Calculated properties

We ran r²SCAN on a (10-10)-oriented CoPtF6 surface (R-3, rhombohedral) (7.2 Å thick film) and found that its highest spin magnetic moment among all atomic sites is 2.946 μB. We ran r²SCAN on a (110)-oriented YScZnIn surface (F-43m, cubic) (5.0 Å thick film) and found that its surface formation energy is 1.1 J/m². We ran MS1 on Sc substituting for Ni in L12 Ni3Ge (Pm-3m) (1 in 24) (remark: doubtful: it includes the strain energy of another functional's geometry) and found that its substitution energy is 0.1 eV. When Ni2AgAl3 (P3m1, trigonal) is calculated with PET-OMat-S (machine-learned potential), the bulk elastic modulus is 115 GPa. When Ba2Pt3 (Cmce, orthorhombic) is calculated with r²SCAN, the electronic DOS in a window of about ±0.2 eV centered on the Fermi energy is 0.295 states/eV per atom. When a (100)-oriented LaPdAgSn2 surface (P4/nmm, tetragonal) (9.1 Å thick film) is calculated with HISS (remark: doubtful: it includes the strain energy of another functional's geometry), the surface formation energy is 1.1 J/m². We ran MACE-MPA-0 (machine-learned potential) on a neutral S vacancy in Ni3Pb2S2 (R-3m) (28-atom cell, from the pure elements) and found that its formation energy E_f is 2.4 eV. We ran rev-vdW-DF2 on ordered P2Se0.5S2.5 (P1, triclinic) (remark: doubtful: it relaxed to a cell whose proportions differ from the given one's by over 8%) and found that its electron band mass is 1.31 m_e. We ran mBEEF on the (11-20) surface of SrMg2P2 (P-3m1) (6.4 Å film) and found that its valence band maximum below the vacuum level is 4.4 eV. We ran GGA-PBEsol on a (100) slab of InBiS2 (about 12 Å thick, orientation given in the ordered crystal's axes, with tellurium in place of the outermost sulfur) and found that its electronic DOS in a window of about ±0.2 eV centered on the Fermi energy is 0.159 states/eV per atom. When PdCoO2 delafossite is calculated with PET-OMat-S (machine-learned potential), the atomic volume is 11 Å³ per atom. We ran r²SCAN on a neutral missing In atom (v_In) (next to 2 S and 2 Se) in CuIn5S4Se4 (P-42m, tetragonal) (calculated in a cell of 28 atoms) and found that its cell spin magnetic moment is 3 μB and its highest spin magnetic moment among all atomic sites is 0.413 μB.